otherwise H-covered Si(001)-2×1, strained by +3.0% in its plane, reaction Cl* + H* → HCl(g) (recombinative desorption) with one atom from each of two neighbouring top atoms that aren't dimerised (SiH-Cl and SiH-H), 2.51 nm² cell / ωB97M-V//r2SCAN+rVV10 with a CCSD(T) cluster correction (remark: r2SCAN+rVV10 missed its lab check on barriers; a lower path may exist) / ΔE‡: 2.43 eV / reverse reaction barrier relative to the adsorbed product state: 1.56 eV
methylated amorphous SiO2 with 2.8 Si-CH3/nm² and 1.4 OH/nm² (model of SiOCH), reaction O-H* + TiBr4 → O-TiBr3* + HBr, 1.45 nm² cell / r2SCAN+rVV10 (remark: this method missed its lab check on barriers; one patch of a glass that a learned potential made; the slab may have a lower form) / activation barrier from the adsorbed state: 0.54 eV / TS energy relative to separated reactants: -0.03 eV